When a surface O atom (bonded to 2 Al, and to W of the adsorbate; 0.2 Å above the adsorbate-free surface's top heavy atom) beside reacted WOCl4 (split into Cl2OW (on Al and O) and 2 × Cl (on Al)) on clean (0001)-oriented α-Al2O3 surface (areal coverage of 0.73 per square nanometer) is calculated with PBEsol ΔSCF on r²SCAN+rVV10 geometries (remark: its lab check passed, but had no case like this; other products may be lower), the core-level O 1s binding energy (from the vacuum level of the adsorbate-free surface, calibrated to one measured line) is 536.96 eV and the core-level O 1s binding-energy shift (relative to the substrate's own line) is 1.50 eV.
We ran PBEsol ΔSCF on r²SCAN+rVV10 geometries on a surface O atom (bonded to 3 Hf, and to Ti of the adsorbate; 1.5 Å below the adsorbate-free surface's top heavy atom) beside the adsorbed product of the step O-H* + Ti(OiPr)4 → O-Ti(OiPr)3* + iPrOH on hydroxylated m-HfO2(-111) surface with terminal OH, bridging OH and H2O coverages of 2.3, 2.3 and 2.3 nm⁻² (areal coverage of 0.76 per square nanometer) (remark: its lab check passed, but had no case like this; the product may have lower forms) and found that its core-level O 1s binding energy (from the vacuum level of the adsorbate-free surface, calibrated to one measured line) is 534.86 eV and its core-level O 1s binding-energy shift (relative to the substrate's own line) is -0.03 eV.
We ran PBEsol ΔSCF on r²SCAN+rVV10 geometries on an O atom (in C6H15O6Si; bonded to 2 O) of the adsorbed product of the step O-Si(OEt)3* + O3 → O-Si(OEt)2(OCHMe-OOOH)* (earlier: Si(OEt)4 binds at O-H and loses OEt as EtOH) on α-cristobalite SiO2(101) surface with 4.9 single silanol groups per nm² (areal coverage of 0.61 per square nanometer) (remark: its lab check passed, but had no case like this; the product may have lower forms; less sure, as electrons probably drifted into a level that the hole pulls down) and found that its core-level O 1s binding energy (from the vacuum level of the adsorbate-free surface, calibrated to one measured line) is 540.98 eV and its core-level O 1s binding-energy shift (relative to the substrate's own line) is 3.04 eV.
We ran PBEsol ΔSCF on r²SCAN+rVV10 geometries on a surface O atom (bonded to 2 Zn, and to Hf of the adsorbate; 1.7 Å below the adsorbate-free surface's top heavy atom) beside intact adsorbed HfCl4 on wurtzite ZnO(10-10) bearing 11.9 F per nm² after fluorination (areal coverage of 0.75 per square nanometer) (remark: its lab check passed, but had no case like this; the surface is metastable, as it has a lower form; at best metastable, as a reacted form is lower; a bond of the surface opens) and found that its core-level O 1s binding energy (from the vacuum level of the adsorbate-free surface, calibrated to one measured line) is 537.40 eV and its core-level O 1s binding-energy shift (relative to the substrate's own line) is 0.21 eV.